Simulation summary

crystal; case; theory; θ_min(Br–Mo–Cl) [°]; widest Br–Mo–Cl angle [°]; Cl–Mo–Cl angle [°]
gaseous MoCl2Br3; name: tribromodichloromolybdenum; ωB97X-D3(BJ); 85; 156; 102